O$_{8}$SiTi$_{3}$ [C2/m], ε$_{biax}$ = +1% in the (001) plane
functional: GW (G0W0@PBE)
computed E$_{gap}$: 2.8 eV

ordered W$_{0.5}$Mo$_{0.5}$O$_{3}$, freestanding sheet, uniaxial Δa/a$_{0}$ = -1.2%, with a the shortest lattice vector
functional: DFT-PBEsol
remark: doubtful
ionization potential (IP): 8.2 eV

Li2TiMoO6 [R3]
functional: DFT-PBE
ε(0): 33

ordered Al$_{0.5}$In$_{0.5}$CuO$_{2}$ [P-3m1]
functional: DFT-PBE
E$_{form}$: -1.5 eV/atom

Al$_{3}$C$_{5}$Zr$_{3}$ [P6$_{3}$/mmc]
functional: optB88-vdW
N(E) within ~0.4 eV of E$_{F}$: 0.094 states/eV per atom

blue gold (AuIn$_{2}$)
functional: CHGNet 0.3.0 (machine-learned potential)
isotropic shear modulus μ (Hill approximation): 3.03 GPa
modulus of elasticity (Hill average): 8.88 GPa
C11: 45.90 GPa
C12: 38.33 GPa
C44: 2.61 GPa
polycrystalline Poisson's ratio ν (Hill average): 0.464

CdPbSeTe [R3m], uniaxially strained by +1.6% along [0001]
functional: DFT-PBEsol
remark: without LO-TO splitting
highest Γ-point phonon frequency: 130 cm⁻¹

HgIn [R-3m], ε$_{biax}$ = -0.75% in the (0001) plane
functional: rSCAN
N(E) within ~0.2 eV of E$_{F}$: 0.426 states/eV per atom
Fermi-surface average of v$_{F}$: 12.42 10⁵ m/s